Simulation summary

Q: What does r2SCAN give for a monoclinic Mn-Au-In compound MnAu5In(112) slab (Cm) (slab: large)?
A: The H adsorption energy (r2SCAN) is 0.16 eV, the ΔE_CO* (r2SCAN) is -0.54 eV and the atomic hydrogen adsorption energy minus CO adsorption energy from the r²SCAN meta-GGA is 0.70 eV.

Task: estimate the r2SCAN result for orthorhombic Cd4Te3Se (Pmn21).
Answer: calculated E_gap 1.13 eV

Task: estimate the HSE06 result for orthorhombic magnesium zirconium oxide (MgZr2O5) (Cmcm).
Answer: calculated minimum direct band gap 6.23 eV, ρ 4.44 g/cm³ and decomposition energy ΔEd (compound minus competing phases) 32 meV per atom

Task: estimate the r2SCAN result for Pb2TiO4 (P42/mbc).
Answer: mean atomic volume 16.2 Å³/atom

Task: estimate the HSE06 result for rhombohedral rubidium potassium copper selenide (RbK3Cu12Se8) (R-3m).
Answer: calculated E_gap 2.03 eV

Q: What does HSE06 give for triclinic Co7Li16Cs16BO32 (P1)?
A: The calculated E_gap is 2.76 eV.

Task: estimate the HSE06 result for trigonal strontium calcium fluoride (Sr2CaF6) (P-3m1).
Answer: calculated E_gap 8.96 eV

Q: What does r2SCAN give for CsAlSi4Te10 (I-4)?
A: The calculated E_gap is 1.91 eV.

Task: estimate the r2SCAN result for a triclinic Ni-Pd-Au compound Ni7Pd3Au2(001) slab (P-1) (remark: on (001), next to Au and Ni).
Answer: DFT-r2SCAN reaction barrier for O2 dissociation starting from the free molecule and clean surface 0.42 eV, DFT-r2SCAN reaction barrier for O2 dissociation from the adsorbed molecular precursor 0.86 eV, r²SCAN transition state energy for dissociative chemisorption of O2 0.42 eV and r2SCAN energy of O2 fragments coadsorbed on neighboring sites -0.60 eV

Task: estimate the r2SCAN+rVV10 result for rhombohedral SnInSbTe (R3m).
Answer: mean atomic volume 29.1 Å³/atom

Task: estimate the r2SCAN result for cubic copper tantalum telluride (Cu3TaTe4) (P-43m).
Answer: net magnetic moment μ 0.00 Bohr magnetons per atom

Task: estimate the r2SCAN+U result for Rb2CuFeF6 (Fm-3m).
Answer: net magnetic moment μ 0.00 Bohr magnetons per atom

Task: estimate the r2SCAN+rVV10 result for AgSbSe (Pnma).
Answer: G-modulus 8 GPa and Young's modulus (Y) 24 GPa

Task: estimate the r2SCAN+rVV10 result for the (221) surface of RbZnH2 (P4/mbm).
Answer: γ_surf 0.11 J m-2

Q: What does HSE06 give for Gd2O2(SO4) (C2/c)?
A: The calculated E_gap is 6.94 eV.

Q: What does r2SCAN give for rhombohedral lithium zinc nitride (Li13Zn4N7) (R-3m)?
A: The enthalpy of formation is -0.46 eV atom⁻¹.